tetragonal Na₂K₂H₃Cl in No. 139 / MACE-MPA-0 (machine-learned potential) (remark: doubtful: the cell and its end members may not have kept one structure) / mixing energy relative to NaKCl₂ and NaKH₂ in the P4/mmm structure: 41.48 meV/atom